According to HSE06, Cs$_2$RbKH$_4$ [Cmmm] has a shear modulus (Hill average) of 7.97 GPa, a Young's modulus (Hill average) of 19.26 GPa, a highest zone-centre vibration of the computed cell of 778.0 cm⁻¹, an energy of mixing from Rb3KH4 and Cs3KH4 in the Cmmm structure of 11.82 meV/atom, a Poisson's ratio (Hill average) of 0.208 and a longitudinal speed of sound in a polycrystal of 2.786 km/s. According to SevenNet-0+D3(BJ) (machine-learned potential), LiNa2BiCl6 [R3] has a shear modulus (Hill average) of 7.82 GPa, a Young's modulus (Hill average) of 21.26 GPa, an elastic constant C11 of 38.57 GPa, an elastic constant C12 of 21.57 GPa, an elastic constant C13 of 20.51 GPa and an elastic constant C33 of 28.48 GPa. According to PET-MAD-S 1.6 (machine-learned potential), Ag$_2$MgGeTe$_4$ [I$\bar{4}$] has a shear modulus (Hill average) of 13.27 GPa, a Young's modulus (Hill average) of 36.02 GPa, an elastic constant C11 of 53.75 GPa, an elastic constant C12 of 37.91 GPa, an elastic constant C13 of 36.77 GPa and an elastic constant C33 of 50.32 GPa. According to PBEsol, GaB$_3$As$_3$Bi [P3m1] has a shear modulus (Hill average) of 69.45 GPa, a Young's modulus (Hill average) of 168.2 GPa, an elastic constant C11 of 188.2 GPa, an elastic constant C12 of 55.49 GPa, an elastic constant C13 of 33.96 GPa and an elastic constant C33 of 253.3 GPa. According to PET-OMAD-S (machine-learned potential), CdSiPAs [I2$_1$2$_1$2$_1$] has a shear modulus (Hill average) of 33.54 GPa, a Young's modulus (Hill average) of 87.15 GPa, a Poisson's ratio (Hill average) of 0.299, a longitudinal speed of sound in a polycrystal of 5.047 km/s, a transverse speed of sound in a polycrystal of 2.701 km/s and an elastic Debye temperature of 319.3 K. At the PET-OMAD-S (machine-learned potential) level, Cd$_2$AsCl [I$\bar{4}$2d] shows a shear modulus (Hill average) of 8.61 GPa, a Young's modulus (Hill average) of 23.80 GPa, an elastic constant C11 of 35.97 GPa, an elastic constant C12 of 30.66 GPa, an elastic constant C13 of 30.81 GPa and an elastic constant C33 of 52.91 GPa. According to PET-OMat-S (machine-learned potential), MgGe$_2$HgTe$_4$ [P2/m] has a shear modulus (Hill average) of 16.70 GPa, a Young's modulus (Hill average) of 44.53 GPa, a Poisson's ratio (Hill average) of 0.333, a longitudinal speed of sound in a polycrystal of 3.182 km/s, a transverse speed of sound in a polycrystal of 1.592 km/s and an elastic Debye temperature of 175.6 K. According to SevenNet-l3i5 (machine-learned potential), Sn$_4$Se$_2$STe [Cmmm] has a shear modulus (Hill average) of 22.11 GPa, a Young's modulus (Hill average) of 57.47 GPa, a Poisson's ratio (Hill average) of 0.300, a longitudinal speed of sound in a polycrystal of 3.631 km/s, a transverse speed of sound in a polycrystal of 1.942 km/s and an elastic Debye temperature of 212.5 K. At the MACE-MPA-0 (machine-learned potential) level, Be2Mg3Se5 [R3m] shows a shear modulus (Hill average) of 21.89 GPa, a Young's modulus (Hill average) of 58.23 GPa, an elastic constant C11 of 89.45 GPa, an elastic constant C12 of 39.91 GPa, an elastic constant C13 of 34.54 GPa and an elastic constant C33 of 120.4 GPa. According to rigid-ion Morse (force field), Sr2ZrTiO6 [C2/m] has a shear modulus (Hill average) of 36.63 GPa, a Young's modulus (Hill average) of 102.2 GPa, a Poisson's ratio (Hill average) of 0.396, a longitudinal speed of sound in a polycrystal of 6.384 km/s, a transverse speed of sound in a polycrystal of 2.654 km/s and an elastic Debye temperature of 379.1 K. According to PBEsol, Al2SeSTe [Cc] has a shear modulus (Hill average) of 18.39 GPa, a Young's modulus (Hill average) of 44.69 GPa, a Poisson's ratio (Hill average) of 0.215, a longitudinal speed of sound in a polycrystal of 3.706 km/s and a transverse speed of sound in a polycrystal of 2.233 km/s. According to PET-OMAD-S (machine-learned potential), In3GaBNP4 [Cm] has a shear modulus (Hill average) of 42.43 GPa, a Young's modulus (Hill average) of 109.3 GPa, a highest zone-centre vibration of the computed cell of 884.1 cm⁻¹, an energy of mixing from Ga4BNP4 and In4BNP4 in the Cm structure of 7.487 meV/atom, a Poisson's ratio (Hill average) of 0.288 and a longitudinal speed of sound in a polycrystal of 5.356 km/s.